Task: estimate the scalar-relativistic Hartree-Fock result for an isolated neutral Al–Cs atom pair (lowest state found, referenced to the free atoms) (remark: not checked against measurements).
Answer: potential energy of interaction with the atoms 0.25 Å apart 7581.5 eV, potential energy of interaction with the atoms 0.3 Å apart 5060.7 eV, potential energy of interaction with the atoms 0.35 Å apart 3493.5 eV, potential energy of interaction with the atoms 0.4 Å apart 2463.8 eV, potential energy of interaction with the atoms 0.45 Å apart 1791.3 eV and potential energy of interaction with the atoms 0.5 Å apart 1339.4 eV

Q: What does rev-vdW-DF2//r2SCAN+rVV10 give for the reaction HfBr* + F* + SiBr4(g) → HfBr2* + SiFBr3(g) at a top Hf atom (originally bonded to 6 F) on HfF4 surface with (100) orientation (in-plane supercell area: 1.52 nm2) (remark: not checked against measurements; a state may be metastable)?
A: The reaction energy of the ligand's uptake is -0.01 eV.

Q: What does PBEsol (partly with r2SCAN force constants) + T-matrix and Boltzmann transport give for Si-site Pt (Pt_Si) in β-Si3N4 (-4 charge state, Pt relaxed off-center, excluding scattering by free carriers, orientationally averaged) (remark: the same calculation in r2SCAN missed its lab check on dopants that give free carriers; the defect's scattering is probably a little low; this method makes the pure crystal's conductivity far too high; a defect's relative effect may be much too large)?
A: The defect concentration for a 10% reduction in lattice thermal conductivity at room temperature is 1.5e+18 cm^-3 and the defect concentration for a 50% reduction in lattice thermal conductivity at room temperature is 2e+19 cm^-3.

Q: What does optB88-vdW//r2SCAN+rVV10 give for the reaction Mo(NMe2)4 → C8H23MoN4* + H* (by C-H scission; Mo(NMe2)4 = tetrakis(dimethylamido)molybdenum) at a full inhibitor layer of acetylacetone (enol) (bound by Hacac → C5H7O2* + ½ H2; 2.7 per nm²), less one molecule per cell, on bare W(110) slab (1.48 nm² periodic slab model) (remark: not checked against measurements; an unconfirmed saddle; its electronic state is in doubt)?
A: The activation energy from the adsorbed state is 0.72 eV.

Task: estimate the r2SCAN on r2SCAN+rVV10 geometries result for a Cl atom (in Cl4Mo; bonded to Mo, and to Hf of the surface; Cl-Mo 2.50 Å, Cl-surface Hf 2.68 Å; one of 2 alike) of the adsorbed product of the step O-H* + MoCl5 → O-MoCl4* + HCl on HfO2(-111) (monoclinic, hydroxylated, 2.3 terminal OH nm⁻² + 2.3 bridging OH nm⁻²) (coverage 0.76 × 10¹⁴ cm⁻²) (remark: the product may have lower forms).
Answer: ground-state Bader charge of Cl -0.63 e, q_Bader(Cl) with the core hole (hole charge included) 0.02 e, Bader electron gain ΔN of the adsorbate in response to core ionization (overestimates the transferred charge) 0.20 and range of initial-state Cl 2p3/2 core-level shifts among like atoms (max − min) 0.15 eV

Task: estimate the a collision-limit estimate on ωB97M(2)//PBE0-D3(BJ) with Lindemann falloff result for the gas-phase reaction Al(N(CH3)2)2(CH3O) → Al(N(CH3)2)(CH3O) + N(CH3)2 (remark: not checked against measurements).
Answer: upper bound on the rate constant as log10(k/s⁻¹), 300 °C, 100 Pa N2 -15.0

Q: What does DFT (r2SCAN) give for the 14 non-hydroxyl O atoms (those within 4 Å of the defect) at interstitial H (charge +1; as a hydroxyl; nearest metals Ga at 2.3 Å, In at 2.7 Å, In at 2.8 Å, Ga at 2.8 Å and In at 3.0 Å) in InGaZnO4 in the amorphous phase (remark: not checked against measurements; a learned potential made the glass; without the cell's charged background, about 0.2 eV higher per unit of positive charge)?
A: The average initial-state O 1s core-level binding energy shift relative to the same atoms in the defect-free structure is 0.18 eV.

Q: What does rev-vdW-DF2//r2SCAN+rVV10 give for methoxo(methyl)bis(methylcyclopentadienyl)hafnium adsorbed on a full inhibitor layer of pyridine (bound by pyridine → pyridine*; 2.5 per nm²) on bare Ru(0001) (1.57 nm² cell) (remark: not checked against measurements)?
A: The ΔE_ads for the molecularly adsorbed state (negative = stable) is -0.75 eV.

Q: What does optB88-vdW//rev-vdW-DF2 give for the bond-breaking step that turns adsorbed AlCl2I into adsorbed AlClI plus chlorine adatom on Al/Sc-terminated Al3Sc(111) (remark: this method puts whole depositions too far uphill)?
A: The energy of reaction with all species adsorbed separately is 0.03 eV.

Task: estimate the rev-vdW-DF2 result for an adlayer of atomic N on Ir(211) (1.09 nm² cell).
Answer: φ (coverage 7.3 nm⁻²) 6.09 eV, Δq_Bader per adsorbate (mean, negative for electron gain) at 7.3 nm⁻² -0.69 e, φ (coverage 9.1 nm⁻²) 6.01 eV and Δq_Bader per adsorbate (mean, negative for electron gain) at 9.1 nm⁻² -0.71 e

Task: estimate the DFT (r2SCAN) result for an O atom (bonded to 4 In; 3.33 Å from the defect) at an O vacancy (charge +2; the missing O was bonded to 4 In; nearest metals In at 2.2 Å, In at 2.2 Å, In at 2.7 Å, In at 3.4 Å and In at 3.7 Å) in amorphous multicomponent oxide with In, Ga and Zn cations in a mole ratio of 4:1:1 (remark: such values missed their lab check; a learned potential made the glass; includes a lasting rearrangement of the glass).
Answer: nuclear quadrupole coupling constant C_Q of ¹⁷O -2.30 MHz and quadrupolar asymmetry parameter ηQ 0.66

Q: What does DD-RSH-CAM give for Ti-site Mn (Mn_Ti) in anatase (TiO2)?
A: The Mn–O nearest-neighbour bond length for charge +3 is 1.84 Å, the Mn dopant offset from the lattice site at q = +3 is 0.06 Å, the Mn–O nearest-neighbour bond length for charge +2 is 1.82 Å, the Mn dopant offset from the lattice site at q = +2 is 0.10 Å, the Mn–O nearest-neighbour bond length for charge +1 is 1.83 Å and the Mn dopant offset from the lattice site at q = +1 is 0.10 Å.

Q: What does HSE06 on r2SCAN+rVV10 geometries give for Al-doped tetragonal (P42/nmc) Hf0.5Zr0.5O2 with Al on 12.5% of cation sites and compensating vacancies on 3.12% of O sites (film constrained in plane to the (001) net of the polar phase, biaxially strained by -2%, own lowest-energy orientation, alloy modeled by one Hf14Zr14Al4O62 SQS) (remark: not checked against measurements; the tetragonal cell is distorted, and is tetragonal only on average)?
A: The calculated band gap Eg (counting any defect levels) is 5.46 eV.

Task: estimate the rev-vdW-DF2 result for Cp adsorbed on Si-terminated CoSi2(111) precovered with 16.1 Si per nm² (1.12 nm² cell).
Answer: minimum adsorbate–surface C–Si distance 1.98 Å and r_max(C–C), adsorbate-internal bonds 1.57 Å

Task: estimate the DFT (LDA) result for wurtzite GaN with Mg on 16.7% of the cation sites and Si on 16.7% of the cation sites ((0001) film at +2% biaxial strain, one quasi-random Ga32Mg8Si8N48 cell) (remark: not checked against measurements).
Answer: thickness coupling coefficient kt² 5.0 %

Q: What does ωB97M-V with measured sublimation enthalpies give for the reaction MoO2(acac)2(g) + 4/3 AlH3(N(CH3)3)(g) → Mo(s) + 4/3 AlH2(acac)(g) + 4/3 N(CH3)3(g) + 10/3 CO(g) + 3 H2(g) (acac: acetylacetonate) (remark: this method missed its lab check)?
A: The ΔHr at 298 K is 1.47 eV.